First-principles data

Compound & Symmetry & Functional & Formation energy [eV atom⁻¹] \\
\hline
MoSTe & F-43m & PBE & -0.53 \\
ordered CoGe$_{0.25}$Si$_{0.75}$ & Pm, monoclinic & revPBE & -0.36 \\